Calculated properties

Within MACE-MPA-0 (machine-learned potential), AlB2-type ThNi2 (on the lattice of ThCu2) is found to have a lowest optical phonon at the zone centre (negative if imaginary) of 51.63 cm⁻¹.